Ba₂SrPd₂ (#166) by r²SCAN => computed band gap 0.00 eV